{"compound": "Co4ZnSi3", "space_group": "R3", "method": "GGA-PBEsol", "electronic density of states near the Fermi level (within about 0.2 eV) [states/eV per atom]": 0.665, "spin polarisation in the vicinity of the Fermi level [%]": -18.77, "largest single-site spin moment (m_max) [μB]": 0.441}